Calculations on a C atom (in C7H9O2Si; bonded to 2 C and Si) of the adsorbed product of the step O-SiPh(OMe)2* + H2O → O-SiPh(OH)(OMe)* + MeOH (earlier: SiPh(OMe)3 binds at O-H and loses OMe as MeOH) on a-SiO2 (4.1 OH/nm²) (at a coverage of 0.69/nm²) with r²SCAN ΔSCF on r²SCAN+rVV10 geometries (remark: not checked against measurements; one small patch, and a learned potential made the glass; the surface is metastable, as it has a lower form; the product may have lower forms) yield a core-level C 1s binding-energy shift (relative to C bonded to 2 C and Si in gaseous SiPh(OMe)3) of -0.01 eV, an initial-state part of the C 1s shift (relative to C bonded to 2 C and Si in gaseous SiPh(OMe)3) of 0.60 eV and a final-state (screening) part of the C 1s shift (relative to C bonded to 2 C and Si in gaseous SiPh(OMe)3) of -0.61 eV.